CsCaInSe3 (space group Cmcm) | r²SCAN+rVV10 | formation energy from the elements: -1.5 eV per atom
CeNiPuO6 (space group P-31c) | r²SCAN+U | formation energy from the elements: -2.6 eV per atom
C16H12Br2N4Zn (space group P-1) | r²SCAN+rVV10 | formation energy from the elements: 0.0 eV per atom
NaSrBr2Cl (space group Cmcm) | r²SCAN+rVV10 | formation energy from the elements: -2.3 eV per atom
Fe2NiAl3 (space group Pmmm) | r2SCAN | formation energy from the elements: -0.4 eV per atom
Cs3In5Ga4 (space group I-4m2) | r2SCAN | formation energy from the elements: -0.3 eV per atom
(NH4)2ReBr6 (space group Fm-3m) | r²SCAN+rVV10 | formation energy from the elements: -0.6 eV per atom
Zr2TiNi2Pd2As4 (space group Pm) | r2SCAN | formation energy from the elements: -0.9 eV per atom
FrNd(SO4)2 (space group P-3) | r2SCAN | formation energy from the elements: -2.2 eV per atom
CoIrGa2 (space group P4/mmm) | r2SCAN | formation energy from the elements: -0.3 eV per atom
MgTi3S6 (space group P-3m1) | r²SCAN+rVV10 | formation energy from the elements: -1.5 eV per atom
LiFeVSe3 (space group P21/m) | r2SCAN | formation energy from the elements: -0.9 eV per atom
K2AgCeBr6 (space group P21/c) | r²SCAN+U | formation energy from the elements: -1.8 eV per atom
KSrP (space group Pnma) | r²SCAN+rVV10 | formation energy from the elements: -0.9 eV per atom
YbCmSe3 (space group Cmcm) | r²SCAN+rVV10 | formation energy from the elements: -2.0 eV per atom
BaCaCu2Zn2 (space group P-3m1) | r2SCAN | formation energy from the elements: -0.1 eV per atom
AgNpZrS4 (space group Imma) | r2SCAN | formation energy from the elements: -1.6 eV per atom
Ca6AgGa5 (space group Cmmm) | r2SCAN | formation energy from the elements: -0.4 eV per atom
Li4Mn3SnO8 (space group C2/m) | r²SCAN+U | formation energy from the elements: -2.1 eV per atom
Cs2RuBr2F4 (space group Fmmm) | r²SCAN+rVV10 | formation energy from the elements: -2.1 eV per atom
WNiPt (space group Imm2) | r2SCAN | formation energy from the elements: -0.2 eV per atom
C9H6O3W (space group P21/m) | r²SCAN+rVV10 | formation energy from the elements: -0.2 eV per atom
Hf3TiCr8 (space group P3m1) | r2SCAN | formation energy from the elements: 0.1 eV per atom
Li3Ce3PuS8 (space group R-3m) | r2SCAN | formation energy from the elements: -2.0 eV per atom